Computed values

When the (100) surface of RhNiAs (P4/nmm) (12.4 Å film) is calculated with optB86b-vdW, the average DOS within approximately ±0.2 eV of the Fermi level is 0.445 states/eV per atom.